* zinc-blende AlAs (space group F4̄3m, cubic), Ru_Al: G0W0@r2SCAN + r2SCAN relaxation energies (remark: less sure for a partly filled d or f shell; not converged with the cell's size; not checked against measurements) (+/0) thermodynamic transition level above the valence band edge 1.14 eV
* B_Se in free-standing monolayer 2H-WSe₂: rev-vdW-DF2 (remark: such values missed their lab check) (+/0) thermodynamic transition level above the valence band edge -0.20 eV, (+/0) thermodynamic transition level below the conduction band edge 1.80 eV, CTL (+1/0) w.r.t. vacuum -5.51 eV, (0/−) thermodynamic transition level above the valence band edge 0.57 eV, (0/−) thermodynamic transition level below the conduction band edge 1.03 eV, CTL (0/-1) w.r.t. vacuum -4.74 eV